DFT results

HCl-induced Ga–O cleavage of Ga(OH)2(H2O)–OZn(OH)(H2O)2 in the aqueous phase (cluster representing an oxide of In, Ga, Zn or Sn, such as IGZO or ITO), 3 further explicit waters, etchant at 1 mol/L, its parts already together, a path on which the metal first binds the new group; ωB97M-V/SMD//B3LYP-D4 (remark: this method missed its lab check; the change with temperature is unreliable; the metal has fewer neighbors than in many solids, so may react far more easily than its film; the metal may hold too few waters; ωB97M-V's barriers on metals are below measured ones; forms with a further bridge, which can be much lower, were left out); activation free energy at 80 °C (largest rise from the reactants or any earlier minimum): 52.3 kJ mol⁻¹; log10 of the pseudo-first-order Eyring rate constant per bond in s⁻¹ at 80 °C and 1 mol/L preassociated etchant: 5.1